Hg7SSe6 (Imm2) was studied in PBE+D3(BJ), where its formation energy from the elements equals -0.26 eV atom⁻¹.

GeSiO4 (P2/c) (+1% biaxial strain in the (001) plane) was studied in PBE+D3(BJ), where its calculated VBM–CBM gap equals 2.59 eV.

Within DFT-PBE, Ti2Mo2CN3 (Imm2) (+2.25% shear strain between [001] and [100]) is found to have an electronic DOS in a window of about ±0.2 eV centered on the Fermi energy of 0.375 states/eV per atom, a strain energy E_s of 2.639 meV per atom and a shear stress τ of 3.752 GPa.

Ta3Nb3Br16 (Cm) (-0.5% biaxial strain in the (001) plane) was studied in PBE+D3(BJ), where its maximum first-shell bond length around niobium equals 2.846 Å and its ε_zz (z normal to the (001) plane) equals 0.251 %.

A two-dimensional (2D) nanosheet of SnTiSe4 (on the lattice of SnGeSe4) was studied in DFT-PBEsol, where its avg. NN distance r_NN equals 2.583 Å, its geometric thickness (center to center of the outermost atoms) equals 3.146 Å and its average of the 6 shortest interatomic distances from the Ti site equals 2.568 Å.

GeNi3Si4 (R3) was studied in MACE-MPA-0 (machine-learned potential), where its atomic volume equals 12.9 Å³/atom.

Within rev-vdW-DF2, AlB3N4 (Pmm2) (remark: doubtful) is found to have a harmonic mean of the directional hole effective masses of 1.104 m_0.

LaAlP2 (P3m1) was studied in DFT-PBEsol, where its calculated min. direct gap equals 0.876 eV.

A sheet of GeSb2SeTe3 (+2% uniaxial strain along a shortest lattice vector) was studied in DFT-PBE, where its conduction-band effective mass equals 0.11 m_0.

WGe2SiO8 (Immm) (-2.4% biaxial strain in the (001) plane) was studied in DFT-PBE, where its atomic volume equals 9.5 Å³/atom.

Ba5Cl2Br8 (P4/n) was studied in PET-OMAD-S (machine-learned potential), where its atomic volume equals 34.1 Å³/atom.

Within GW (G0W0@PBE), SnGeO4 (Cmmm) (+5.4% shear strain between [001] and [010]) is found to have a calculated VBM–CBM gap of 2.63 eV.

GeSnSTe (P4/mmm) was studied in DFT-PBEsol, where its formation energy from the elements equals -0.19 eV atom⁻¹.

Within PET-OMAD-S (machine-learned potential), RbLiH2 (P4/mmm) (remark: without LO-TO splitting) is found to have a highest phonon wavenumber at q = 0 (without LO–TO splitting) of 907 1/cm.

Within revPBE, CaSiO3 (Pm-3m) (on the lattice of PbSiO3) is found to have a calculated min. direct gap of 2.375 eV.

Al2AsSb (R3m) was studied in PET-OMAD-S (machine-learned potential), where its stiffness matrix element C44 equals 28.49 GPa.

Y2O3 (P-3m1) (on the lattice of La2O3) was studied in GW (G0W0@PBE), where its calculated min. direct gap equals 4.436 eV. As measured, unstrained Y2O3 (Ia-3) has a band gap of 5.6 eV (approximate).

Within DFT-r2SCAN, CdFeBO4 (Pnma) is found to have a net spin moment of 0.00 μB per atom.

Within DFT-PBEsol, Fe3Co3Si2 (R3m) (+1% biaxial strain in the (0001) plane) is found to have a calculated VBM–CBM gap of 0.00 eV.

Within PBEsol+D3(BJ), Zn5Ga (P-6m2) (-4.5% uniaxial strain along [1-100]) (remark: doubtful: the k-mesh, or the interpolation on it, may be too coarse) is found to have an electronic DOS in a window of about ±0.2 eV centered on the Fermi energy of 0.248 states/eV per atom.

Within MACE-MPA-0 (machine-learned potential), HfOs (Pm-3m) (+2% biaxial strain in the (111) plane) is found to have a strain energy E_s of 17.61 meV per atom and an average in-plane normal stress (+ tensile, − compressive) of 8.011 GPa.

Cu2NiWO6 (R3) was studied in PET-OMat-S (machine-learned potential) (remark: without LO-TO splitting), where its highest phonon wavenumber at q = 0 (without LO–TO splitting) equals 735 1/cm.

Within DFT-PBEsol, ZrPt2NiGe4 (Pm) is found to have an electronic DOS in a window of about ±0.2 eV centered on the Fermi energy of 0.505 states/eV per atom.

Within DFT-PBEsol, CoPt2NiAl4 (I4mm) (-1% biaxial strain in the (001) plane) is found to have a net spin moment of 0.03 μB per atom.